La$_{2}$N$_{4}$Sr$_{3}$ [C2/m] / r²SCAN / 450 nm reflectance: 24 % / 550 nm reflectance: 30 % / 633 nm reflectance: 25 % / 650 nm reflectance: 25 %
CrGa$_{3}$Pd$_{12}$ [P4/mmm] / r²SCAN / magnetic moment per atom: 0.00 μB per atom
Sr2Cu3GaGe4 [P-4m2] / r²SCAN / small-sphere absorption in water over the 400–700 nm range: 16 μm²/μm³ / small-sphere absorption in water over the 700–1350 nm range: 8.0 μm²/μm³
Cs$_{2}$Se [Fdd2] / r²SCAN+rVV10 / band gap pressure coefficient: 218 meV/GPa / calculated volume deformation potential of the band gap a$_{V}$: -2.75 eV / calculated slope of the minimum direct gap vs. ln(V/V$_{0}$): -2.71 eV / inverse volume compressibility: 12.6 GPa
CaCrB3O7 [Cmme] / r²SCAN+U / electron effective mass m*: 2.00 mₑ
Ga$_{4}$GePb$_{4}$S$_{12}$ [P-42$_{1}$c] / r²SCAN / energy separation ΔE to the next valence band: 0.00 eV
H$_{6}$Na$_{3}$Rh [Pnma] / r²SCAN / average Bader charge of Na: 0.85 e / average Bader charge of Rh: 0.08 e / average Bader charge of H: -0.44 e
K$_{3}$LiO$_{9}$Os$_{2}$ [P6$_{3}$/mmc] / r²SCAN / magnetic moment per atom: 0.13 μB per atom